First-principles data

* the gas-phase dissociative ionization e⁻ + B2(OH)4 → HOB(OH)B(O)OH⁺ (rearranged) + H + 2 e⁻, parent molecule: tetrahydroxydiboron: CCSD(T)//ωB97X-D3(BJ) (remark: not checked against measurements) E_th (thermochemical, 0 K) 9.54 eV
* Ga-substituted Al₀.₆₇Sc₀.₃₃N in the zinc blende structure, with a Ga cation site fraction of 50%, 0 GPa, Ga₂₄Sc₁₆Al₈N₄₈ quasirandom supercell, single configuration: DFT (r2SCAN) unit-cell edge length a 4.602 Å
* gaseous SeH(iPr), name: hydrido(isopropyl)selenium: ωB97M-V without VV10//ωB97X-D3(BJ) (remark: not checked against measurements) electronic contribution to the mean static polarizability 10.2 Å^3
* CHC on Si-terminated RhSi(011) (MnP prototype, axes b < a < c): rev-vdW-DF2 d_min(C–Si), adsorbate C to surface Si 1.78 Å, d_min(C–Rh), adsorbate C to surface Rh 2.14 Å, C–C bond length in the adsorbate 1.40 Å, C–H bond distance in the adsorbate 1.09 Å
* polar orthorhombic (Pca21) ZrO2 with Ce on 6.25% of the cation sites, (001) film at -1% biaxial strain, one quasi-random Zr30Ce2O64 cell, uniform polarization reversal through the tetragonal structure: r²SCAN+rVV10 (remark: not checked against measurements) ferroelectric switching barrier 34.5 meV per formula unit, energy of the switched state referenced to the as-built state, dopants staying on the same sites 2.7 meV per formula unit, half the switched polarization along c 54.1 μC/cm²
* CuAu-I Ga₀.₅Al₀.₅As, tungsten substitutional on aluminum (W_Al), chemically ordered alloy: DD-RSH-CAM max. stable charge state q 1 e, minimum stable charge q_min -1 e
* gaseous Mg(O2CH)⁺, singlet, cation of: (formato)magnesium: ωB97X-D3(BJ) distance from central Mg to ligand O 1.931 Å, O–Mg–O interatomic angle 69 °
* gas-phase dissociation Hf(MeCp)(NMe2) → Hf(MeCp) + NMe2: ωB97M-V//ωB97X-D3(BJ) (remark: not checked against measurements; a ground state's spin is unsure; spin-contaminated) bond cleavage energy at 0 K 3.86 eV
* amorphous InGaZnO_x (In/Ga/Zn molar ratio 3/1/1), O atom (bonded to 4 In; 3.72 Å from the defect) at interstitial H (charge +1; as a hydroxyl; nearest metals Ga at 2.6 Å, In at 2.6 Å, In at 2.6 Å, In at 3.0 Å and Zn at 3.2 Å): DFT (r2SCAN) (remark: such values missed their lab check; a learned potential made the glass) nuclear quadrupole coupling constant C_Q of ¹⁷O 2.07 MHz, EFG tensor asymmetry 0.36
* HfCp(NMe2)3 adsorbed on bare rutile TiO2(110), 0.87 intact molecules per nm²: ωB97M-V//r²SCAN+rVV10 (remark: not checked against measurements; depends on the slab's thickness; at best metastable, as a reacted form is lower in r2SCAN+rVV10) binding energy to the surface (negative if bound) -1.50 eV
* gaseous Mo(CO)5(CNMe), name: pentacarbonyl(methyl isocyanide)molybdenum: B2GP-PLYP-D3(BJ)//ωB97X-D3(BJ) IP_vert 7.87 eV
* the gas-phase dissociative electron attachment e⁻ + AlMe(CF3) → Al(CF3) + CH3⁻: CCSD(T)//ωB97X-D3(BJ) (remark: not checked against measurements) E_th (thermochemical, 0 K) 1.72 eV
* Si₃₂P₄O₇₄ model of phosphosilicate glass with one phosphorus atom per eight silicon atoms, reaction Si-O + NH3 → Si-NH2 + H-O of one molecule with one Si-O bond, scission of a representative 1.61 Å bond, with 4 O around the attacked silicon and 2 Si subtending 156° at the leaving oxygen: transition-state theory on r²SCAN+rVV10 (remark: not checked against measurements; the glass is a bond-switching model; rough, as the saddle's unstable mode wasn't resolved; the attacked bond doesn't fully break; a higher saddle may lie on the way; no tunnelling or back reaction) log10(A/s⁻¹) at 25 °C (ZPE term included in A) 12.6, log10 rate coefficient (s⁻¹, molecule already at the bond, 400 °C) -5.1, lg r at 400 °C (reaction frequency r per bond in s⁻¹, gas uptake equilibrated at 1 bar) -11.3, log10(A/s⁻¹) at 400 °C (ZPE term included in A) 11.9, log10 rate coefficient (s⁻¹, molecule already at the bond, 900 °C) 1.9, lg r at 900 °C (reaction frequency r per bond in s⁻¹, gas uptake equilibrated at 1 bar) -4.5
* clean Si-Co-Si trilayer-terminated CoSi₂(111), O atom (bonded to C, and to Si of the surface; one of 2 alike) of intact adsorbed CO2, coverage 0.91 × 10¹⁴ cm⁻²: PBEsol ΔSCF on r²SCAN+rVV10 geometries (remark: not checked against measurements) O 1s core-level shift (CLS) from O bound to C in gas-phase CO₂ after conversion to the vacuum scale by adding the adsorbate-free surface's work function -4.48 eV
* cluster of 5 In atoms on freestanding single-layer MoS₂ with one S vacancy per 16 top-layer S sites, unreacted with the surface: rev-vdW-DF2 (remark: the same calculation in r2SCAN+rVV10 missed its lab check; the flat form isn't level) energy of the heaped or upright form less the flat-lying form 0.04 eV
* wurtzite Al₀.₆₇Sc₀.₃₃N(0001) film sandwiched between two Mo(110) electrodes under short-circuit boundary conditions, 8 cation planes thick, ordered alloy with zigzag chains of the rarer cation, bcc Mo strained to fit the film, abrupt single-domain model, with 1 N added for each outermost cation at its top interface, polarized away from the top interface: RPBE on r²SCAN+rVV10 geometries (remark: the same calculation in HSE06 missed its lab check; an electrode reconstructed) Φ_n (P pointing away from the interface) 1.92 eV, electron barrier height for polarization directed toward the interface 1.15 eV, p-type SBH (polarization away from the interface) 0.89 eV, Φ_p (P pointing toward the interface) 1.66 eV
* sinoite (Si₂N₂O), fluorine–phosphorus defect pair (F_O–P_Si), charge -2, atom: P with 2 N at 1.78 to 1.81 Å and 1 Si at 2.25 Å, part of the defect: PBEsol ΔSCF on r²SCAN geometries (remark: such values missed their lab check, which had only other elements) P 2p core-level shift with respect to P_Si in the +1 charge state -6.90 eV
* cubic Nb (Im3̄m, cubic), jump of one solute W atom into a neighboring Nb vacancy, jump vector (0.5, 0.5, 0.5) in fractional coordinates, jump length 2.86 Å: r²SCAN + a wind-force scattering model (remark: this method missed its lab check; its sign is often wrong in transition metals) wind effective charge–resistivity product K for current along the hop direction (negative if the atom is pushed with the electrons) 109 micro-ohm cm
* gas-phase reaction SiF4(NH2Me) → SiF4 + MeNH2: a collision-limit estimate on ωB97M(2)//PBE0-D3(BJ) (remark: not checked against measurements; at the collision or kT/h limit) upper-bound log10 k(p→∞) at 300 °C, with k in s⁻¹ 13.1
* a-SiO₂ (4.1 OH/nm²), reaction O-[C3H9Si]* + Ru(dmpd)2 → O-Ru(dmpd)* + [C3H9Si]dmpd (Ru(dmpd)2 = bis(2,4-dimethylpentadienyl)ruthenium) at a full inhibitor layer of (dimethylamino)trimethylsilane (bound by SiMe3(NMe2) + H* → SiC3H9* + C2H7N; 2.8 per nm²), 1.45 nm² supercell, gas pressure 10 Pa: transition-state theory on rev-vdW-DF2//r²SCAN+rVV10 (remark: not checked against measurements; from a constrained structure, not a true saddle; one patch of a glass that a learned potential made; the final products' energy is unknown; the slab has a lower form; with estimated vibrations) lg(r_net / s⁻¹) per site, competing pathways excluded, T = 150 °C -53.5, lg(r_net / s⁻¹) per site, competing pathways excluded, T = 250 °C -43.6, lg(r_net / s⁻¹) per site, competing pathways excluded, T = 350 °C -36.8
* dissociation of adsorbed SiH₃OC(CH₃)(CHC(CH₃)(O)) into acac* and SiH₃* on Ir(211), acac: acetylacetonate: harmonic transition-state theory on rev-vdW-DF2 (remark: this method missed its lab check on barriers; a lower, chelated state may have been missed; the path may rise further; the barrier may be far too high, as the path may not begin at the reactant's lowest pose; it probably has a faster way to split; only an estimate, as no saddle converged; a reactant or product has no intact minimum; further bonds break past the saddle) log₁₀ of the forward rate constant k_f (s⁻¹) at 200 °C 9.2, log₁₀ of the forward rate constant k_f (s⁻¹) at 300 °C 9.8, log₁₀ of the forward rate constant k_f (s⁻¹) at 400 °C 10.2
* the gas-phase reaction WCl5 + cyclo[CH2SiH2CH2SiH2] → W(CH2SiH2CH2SiH2Cl)Cl4, second reactant: a molecular model of a carbosilane ring of two Si; surface modeled: a low-k organosilicate: PW6B95-D3(BJ)//ωB97X-D3(BJ) (ωB97X-V for some structures) (remark: not checked against measurements; strong spin-orbit coupling is left out) Δ‡H at 298 K (doublet PES, referenced to separated reactants) 60.5 kJ mol⁻¹
* bare Ru(0001), surface Ru atom (bonded to H and 9 Ru; level with the adsorbate-free surface's top heavy atom; one of 3 alike) beside reacted HI (split into I (on Ru) and H (on Ru)), coverage 0.99 per nm²: RPBE ΔSCF on r²SCAN+rVV10 geometries (remark: its lab check passed, but had no case like this; other products may be lower) Fermi-referenced Ru 3d5/2 XPS binding energy calibrated to a single measured peak 279.71 eV, Ru 3d5/2 binding energy shift relative to the substrate peak -0.28 eV
* amorphous InGaZnO_x (In/Ga/Zn molar ratio 1/3/6), In atom (neighbours O at 2.06, 2.10, 2.11, 2.27 and 2.27 Å; nearest metal Zn at 3.03 Å; 2.48 Å from the defect) at an O vacancy (charge +1; the missing O was bonded to 3 In and 1 Zn; nearest metals In at 2.3 Å, Zn at 2.5 Å, In at 2.5 Å, In at 2.6 Å and In at 3.0 Å): LAK on r²SCAN geometries (remark: a learned potential made the glass; it may ionize in a larger cell; this form is never the stable one in HSE06) N_s↑ − N_s↓ in the atom's PAW sphere 0.004 electrons, p-projected spin density integrated over the atomic PAW sphere 0.000 electrons, d component of the site-projected spin magnetisation (PAW sphere) 0.000 electrons
* monoclinic HfO2 (P21/c), Ni on Hf's site, net spin 2 μB at charge 0 and 1 μB at charge -1: DD-r²SCAN (remark: the spin is unsure) ε(0/1−) − E_v 1.52 eV, E_c − ε(0/1−) 5.06 eV
* clean TiN(100) surface, reaction [C2H2N3]* + Ru(EtCp)2 → EtCp* + [C2H2N3]Ru(EtCp)* (Ru(EtCp)2 = bis(ethylcyclopentadienyl)ruthenium) at a full inhibitor layer of 1,2,4-triazole (bound by triazole → C2H2N3* + ½ H2; 5.6 per nm²), lateral cell area: 1.78 nm²: rev-vdW-DF2//r²SCAN+rVV10 (remark: not checked against measurements; from a constrained structure, not a true saddle) transition-state energy relative to the separated reactants 8.30 eV, energy barrier with respect to the adsorbed state 9.24 eV
* gaseous NbF4(NMe2): PBE0-D3(BJ) r_min(Nb–F), centre to ligand 1.862 Å, maximum centre–ligand Nb–F bond distance 1.882 Å, d(Nb-N), centre to ligand 1.910 Å, intrinsic atomic orbital charge on the central Nb 2.03 e, q_Bader(Nb), central atom 2.96 e
* zinc-blende Si₀.₅Ge₀.₅, zinc substitutional on silicon (Zn_Si), alloy with ordered site occupancies, energetically preferred defect structure taken separately for each charge: DD-r²SCAN (remark: not checked against measurements) ε(0/1−) − E_v 0.14 eV, pressure coefficient of the (0/-1) charge transition level with respect to the valence band edge -2 meV/GPa, rate of change with pressure of E_C − E_T for the (0/-1) level -15 meV/GPa
* Si-N bond scission by aqueous HF in Si(NH₂)(OH)₂-NHSiH₃ (a model cluster for Si3N4), 1 M etchant, 3 more waters treated explicitly, associative channel: r²SCAN-D4/SMD//B3LYP-D4 (remark: this method missed its lab check; the change with temperature is unreliable; probably overstates the barrier, as another protonated group would leave first; ωB97M-V's Si-N barriers are far below those from measured etch rates) per-bond log10 TST rate (rate in s⁻¹) for 1 M etchant at T = 80 °C 5.9
* one lead atom on a suspended hexagonal BN single layer with a four-atom nanopore centred on a missing B site, its three neighbours also missing: HSE06+rVV10 on r²SCAN+rVV10 geometries (remark: not checked against measurements; the path didn't fully converge; assumes that the spin changes freely) ΔE‡ for passage through the sheet, relative to the landing site 2.86 eV
* 8-formula-unit anatase TiO₂ cell containing 1 substitutional Ba_Ti and 2 interstitial H_i, most stable configuration found, fully relaxed cell, P1 symmetry, ideal anatase axes with a ≤ b: DFT (PBEsol) (remark: the same calculation in r2SCAN+rVV10 missed its lab check; its symmetry isn't settled) soft-mode frequency ω_s in the a direction 162 cm^-1, soft-mode frequency (E ∥ b) 229 cm^-1, soft TO mode frequency for E ∥ c 258 cm^-1, relative weight of the soft mode in the phonon part of the permittivity (E ∥ a) 0.11, ratio of the soft-mode dielectric strength to the ionic permittivity along b 0.35, relative contribution of the soft mode to the lattice dielectric constant along c 0.20
* reaction (Cp)* → CHCHCHCHCH* on Rh(111) precovered with 9.9 O per nm², simulation cell of 1.01 nm² in the surface plane: harmonic transition-state theory on rev-vdW-DF2 (remark: this method missed its lab check on clean surfaces' barriers; the layer rearranges into a higher form than its reference, and a lower one may exist; the search may have missed a lower arrangement of the layer) log₁₀ of the forward rate constant k_f (s⁻¹) at 200 °C -4.3, log₁₀ of the forward rate constant k_f (s⁻¹) at 300 °C -1.3, log₁₀ of the forward rate constant k_f (s⁻¹) at 400 °C 0.9, log10(k_rev/s⁻¹) at 300 °C 11.3